Calculated properties

HSE06 run on HfMoO4 (I41/amd), (110) surface, 7.0 Å film (remark: doubtful: two programs disagree under PBEsol) finished: theoretical energy gap = 2.63 eV
LDA run on Mg2OS (I-42d, tetragonal) finished: theoretical energy gap = 2.42 eV
HSE06 run on PdPtNi2GeTi (P4mm, tetragonal) finished: theoretical energy gap = 0.00 eV
PBEsol run on SrCaSe3S (Aem2, orthorhombic) finished: theoretical energy gap = 0.45 eV
HSE06 run on AlVO4 (Cmcm, orthorhombic), (110) slab, 9.1 Å film finished: theoretical energy gap = 2.87 eV
HISS run on In2GaPSb2 (I-4m2, tetragonal), (100) slab, 8.7 Å film finished: theoretical energy gap = 1.36 eV
HSE06 run on PdAg5Sn2 (P3m1, trigonal) finished: theoretical energy gap = 0.00 eV
PBEsol run on ZrCuGa (P-6m2, hexagonal), (11-20) slab, 10.4 Å film finished: theoretical energy gap = 0.00 eV